Calculated properties

TaRh (P4/mmm); DFT (r2SCAN); D_calc 15.10 g/cc; formation energy with respect to competing phases 23 meV atom⁻¹; crystal binding energy relative to isolated atoms 7.20 eV atom⁻¹; density of states at the Fermi level 0.71 per eV per atom
RuS6 (P21/c); optB86b-vdW; D_calc 3.33 g/cc; formation energy with respect to competing phases 176 meV atom⁻¹; density of states at the Fermi level 0.16 per eV per atom
Fe2MoO6 (Pbcn, No. 60); r2SCAN+U; magnetic moment 0.00 Bohr magnetons per atom
CaTiN2 (P4/nmm, No. 129), without spin polarization; DFT (r2SCAN); ΔEf -1.64 eV atom⁻¹
GeV2S4 (P-3m1, No. 164); DFT (r2SCAN); maximum magnetic moment on an individual atom 2.43 Bohr magnetons; saturation magnetic polarisation Js 0.00 T; energy gain of the FM state over the most stable alternative spin configuration -87 meV per magnetic atom
Ta2Mo2C3 (R-3m, No. 166); DFT (r2SCAN); D_calc 11.93 g/cc; crystal binding energy relative to isolated atoms 7.59 eV atom⁻¹; density of states at the Fermi level 0.33 per eV per atom
TaCoAs2 (Pnma, No. 62); a search for other structures (PBEsol, from learned potentials' guesses); relative energy of the lowest competing CSP structure (this crystal = 0) -169 meV atom⁻¹
Zr3Co (021) surface (Cmcm, No. 63), without spin polarization; DFT-PBEsol; surface energy per unit area 1.96 J m⁻²
BaScCo3 (P3m1); DFT (r2SCAN); mean atomic volume 24.8 A^3/atom
alpha-Ni2P2O7 (P21/c); r2SCAN+U; calculated Eg^dir 3.79 eV
Mn2VI6 (Pnnm, No. 58); r2SCAN+U+rVV10; max. AM spin splitting 0.09 eV; average altermagnetic spin splitting 0.006 eV; E(lowest non-altermagnetic order) − E(lowest altermagnetic order) 0.3 meV per magnetic atom
Zr3TaMo2B2CN3 (Amm2, No. 38); DFT (r2SCAN); bulk modulus 291 GPa
C6H2O2N4Se9S2 (C2), (11-2) surface; r2SCAN+rVV10; surface energy per unit area 0.15 J m⁻²
RuIr2O7 (Immm); r2SCAN+rVV10 (remark: the magnetic order is undecided); maximum magnetic moment on an individual atom 0.25 Bohr magnetons; saturation magnetic polarisation Js 0.00 T; magnitude of the spin polarisation of the Fermi-level density of states 0.00 %; energy gain of the FM state over the most stable alternative spin configuration -1 meV per magnetic atom
Ni2Pd9AlTe2 (P4/mmm, No. 123); DFT (r2SCAN); mean atomic volume 16.3 A^3/atom
SrCd2O3 (P-3m1, No. 164); DFT (r2SCAN); rigidity modulus 47 GPa; Young's modulus 126 GPa
Si3BP5 (C222); r2SCAN+rVV10; magnetic moment 0.00 Bohr magnetons per atom
NiCrF7 (I4/m, No. 87); r2SCAN+U+rVV10 (remark: the magnetic order is undecided); magnetic moment 0.33 Bohr magnetons per atom
ZnTi2GeS6 (Pm, No. 6); r2SCAN+rVV10; ΔEf -1.14 eV atom⁻¹
Fe2CuGe (P-3m1); DFT (r2SCAN); D_calc 8.18 g/cc; formation energy with respect to competing phases 20 meV atom⁻¹; density of states at the Fermi level 0.36 per eV per atom
In2GeSe2 (P-3m1); r2SCAN+rVV10; mean atomic volume 28.1 A^3/atom
LaSc3O6 (P212121); DFT (r2SCAN); calculated band gap 3.96 eV
Th4AuAs3 (Pm-3m, No. 221); r2SCAN+rVV10; ΔEf -1.34 eV atom⁻¹
Au5VO4 (I-4, No. 82); r2SCAN+U; mean atomic volume 16.3 A^3/atom
Mn6MoReN8 (111) surface (F-43m, No. 216); DFT (r2SCAN); surface energy per unit area 1.30 J m⁻²
hexagonal diamond Sn (P6_3/mmc, No. 194), without spin polarization; DFT (r2SCAN); ΔEf 0.02 eV atom⁻¹ [measured: Sn (gray, Fd-3m): formation enthalpy = -0.5 kcal/mol (298 K)]
Co3Ge (Pm-3m, No. 221); DFT (r2SCAN); ΔEf 0.06 eV atom⁻¹
FeTiAsSe2 (P21/m); r2SCAN+rVV10; maximum magnetic moment on an individual atom 2.39 Bohr magnetons; saturation magnetic polarisation Js 0.00 T; magnitude of the spin polarisation of the Fermi-level density of states 0.00 %; energy gain of the FM state over the most stable alternative spin configuration -79 meV per magnetic atom
γ-NaAlO2; the RPA on a second structure type (on r2SCAN's orbitals); random phase approximation (RPA) energy difference, α-NaFeO2-type minus given structure 13 meV atom⁻¹; absolute value of the energy difference ΔE with respect to the α-NaFeO2 structure type in the random-phase approximation 13 meV atom⁻¹
AgAsSe3 (I4/mmm, No. 139); r2SCAN+rVV10; D_calc 5.91 g/cc; formation energy with respect to competing phases 140 meV atom⁻¹; crystal binding energy relative to isolated atoms 2.85 eV atom⁻¹; density of states at the Fermi level 0.25 per eV per atom
NaCdAs (P6_3mc, No. 186); derived from the RPA on a second structure type (on r2SCAN's orbitals); abs(E_RPA − E_RPA(half-Heusler)) 13 meV atom⁻¹
FeIn4Si5 (P63/mmc); DFT (r2SCAN); mean atomic volume 19.8 A^3/atom